DFT-PBE predicts that Ba4Zn2AsPBi2 in Cm has a volumetric mass density of 5.831 g/cm³, a nearest-neighbor distance averaged over all atoms of 2.937 Å, a unit-cell parameter a of 15.61 Å, a unit-cell edge length b of 6.888 Å, a unit-cell parameter c of 7.132 Å and a conventional unit cell angle β of 116.6 deg.

DFT-PBE predicts that orthorhombic NaLiH4O2Cl2 in Cmcm has a volumetric mass density of 1.730 g/cm³, a nearest-neighbor distance averaged over all atoms of 1.477 Å, a unit-cell parameter a of 7.965 Å, a unit-cell edge length b of 8.059 Å, a unit-cell parameter c of 8.188 Å and an average distance between Li and its 2 nearest neighbours of 2.013 Å.

DFT-PBEsol gives ScGaO3 in R32 a volumetric mass density of 5.081 g/cm³, a nearest-neighbor distance averaged over all atoms of 1.992 Å, a unit-cell parameter a of 5.145 Å, a unit-cell parameter c of 13.91 Å and an average distance between Sc and its 6 nearest neighbours of 2.107 Å.

DFT-r2SCAN gives monoclinic Mg2Cd3HgTe6 in C2 a volumetric mass density of 5.380 g/cm³, a nearest-neighbor distance averaged over all atoms of 2.817 Å, a unit-cell parameter a of 6.539 Å, a unit-cell edge length b of 19.52 Å, a unit-cell parameter c of 6.539 Å and a conventional unit cell angle β of 90.00 deg.

DFT-r2SCAN gives Ta3Nb3C4N2 in Pm a volumetric mass density of 10.39 g/cm³, a nearest-neighbor distance averaged over all atoms of 2.119 Å, a unit-cell parameter a of 5.376 Å, a unit-cell edge length b of 2.957 Å, a unit-cell parameter c of 9.022 Å and a conventional unit cell angle β of 90.01 deg.

DFT-PBEsol predicts that In2Ga2Sb3P in Fmm2 has a volumetric mass density of 5.467 g/cm³, a nearest-neighbor distance averaged over all atoms of 2.543 Å, a unit-cell parameter a of 8.644 Å, a unit-cell edge length b of 8.720 Å, a unit-cell parameter c of 12.34 Å and an average distance between Sb and its 4 nearest neighbours of 2.730 Å.

DFT-PBEsol predicts that orthorhombic Ba4Mg2In2SiGe3 in Fmm2 has a volumetric mass density of 4.930 g/cm³, a nearest-neighbor distance averaged over all atoms of 2.951 Å, a unit-cell parameter a of 9.197 Å, a unit-cell edge length b of 9.891 Å, a unit-cell parameter c of 15.90 Å and an average distance between Ge and its 3 nearest neighbours of 2.668 Å.

DFT-PBEsol predicts that orthorhombic MgZnSSe in I2_12_12_1 has a volumetric mass density of 3.708 g/cm³, a nearest-neighbor distance averaged over all atoms of 2.396 Å, a unit-cell parameter a of 5.653 Å, a unit-cell edge length b of 5.673 Å, a unit-cell parameter c of 11.21 Å and an average distance between Zn and its 4 nearest neighbours of 2.389 Å.

DFT (LDA) predicts that rhombohedral Sc3PO7 in R3m has a volumetric mass density of 3.314 g/cm³, a nearest-neighbor distance averaged over all atoms of 1.776 Å, a unit-cell parameter a of 8.197 Å, a unit-cell parameter c of 7.177 Å and an average distance between Sc and its 5 nearest neighbours of 2.042 Å.

DFT-PBE gives RuRh3 in Imm2 a volumetric mass density of 12.16 g/cm³, a nearest-neighbor distance averaged over all atoms of 2.674 Å, a unit-cell parameter a of 2.721 Å, a unit-cell edge length b of 8.722 Å, a unit-cell parameter c of 4.716 Å and an average distance between Ru and its 12 nearest neighbours of 2.702 Å.

DFT-PBEsol predicts that rhombohedral Sc2InGaO6 in R3 has a volumetric mass density of 5.441 g/cm³, a nearest-neighbor distance averaged over all atoms of 2.016 Å, a unit-cell parameter a of 5.293 Å, a unit-cell parameter c of 13.98 Å, an average distance between In and its 6 nearest neighbours of 2.187 Å and an average distance between Ga and its 6 nearest neighbours of 2.025 Å.

DFT-PBE gives orthorhombic ZrNbB4 in Pmmm a volumetric mass density of 6.450 g/cm³, a nearest-neighbor distance averaged over all atoms of 2.028 Å, an average distance between Zr and its 12 nearest neighbours of 2.504 Å and an average distance between Nb and its 12 nearest neighbours of 2.489 Å.

PBE+D3(BJ) gives orthorhombic NbMoS4 in Pmma a volumetric mass density of 4.899 g/cm³, a nearest-neighbor distance averaged over all atoms of 2.417 Å, a unit-cell parameter a of 11.87 Å, a unit-cell edge length b of 3.232 Å, a unit-cell parameter c of 5.603 Å and an average distance between Nb and its 6 nearest neighbours of 2.446 Å.

DFT-r2SCAN gives tetragonal K2WBrCl5 in I4mm a volumetric mass density of 3.561 g/cm³, a nearest-neighbor distance averaged over all atoms of 2.631 Å, a unit-cell parameter a of 6.940 Å, a unit-cell parameter c of 10.05 Å, a nearest-neighbor distance averaged over Cl atoms of 2.369 Å and a nearest-neighbor distance averaged over Br atoms of 2.525 Å.

DFT-PBEsol predicts that NaLi3Cr2O8 in C2/m has a volumetric mass density of 2.854 g/cm³, a nearest-neighbor distance averaged over all atoms of 1.774 Å, a unit-cell parameter a of 8.727 Å, a unit-cell edge length b of 5.814 Å, a unit-cell parameter c of 6.324 Å and a conventional unit cell angle β of 90.30 deg.

DFT-PBE predicts that monoclinic Ca2PbSnO6 in C2/m has a volumetric mass density of 6.038 g/cm³, a nearest-neighbor distance averaged over all atoms of 2.150 Å, a unit-cell parameter a of 9.996 Å, a unit-cell edge length b of 5.830 Å, a unit-cell parameter c of 5.754 Å and a conventional unit cell angle β of 124.5 deg.